Q: What does DFT (r2SCAN) give for Ga₂Se₂S (space group No. 9)?
A: The elastic constant (C11) is 54.6 GPa, the elastic constant (C12) is 19.7 GPa, the elastic constant (C13) is 12.1 GPa, the elastic constant (C22) is 64.7 GPa, the elastic constant (C23) is 16.9 GPa and the elastic constant (C33) is 95.4 GPa.

Task: estimate the DFT (r2SCAN) result for barium cuprate (BaCuO₂) (space group No. 63).
Answer: elastic constant (C11) 160 GPa, elastic constant (C12) 55.4 GPa, elastic constant (C13) 27.1 GPa, elastic constant (C22) 150 GPa, elastic constant (C23) 61.6 GPa and elastic constant (C33) 132 GPa

Task: estimate the DFT (r2SCAN) result for intermetallic Ba₃Ag₄Zn₂ (space group No. 12).
Answer: elastic constant (C46) 1.1 GPa

Task: estimate the DFT (r2SCAN) result for the barium strontium yttrium oxide BaSrY₄O₈ (space group No. 26).
Answer: elastic constant (C11) 270 GPa, elastic constant (C12) 86.3 GPa, elastic constant (C13) 70.8 GPa, elastic constant (C22) 215 GPa, elastic constant (C23) 72.8 GPa and elastic constant (C33) 183 GPa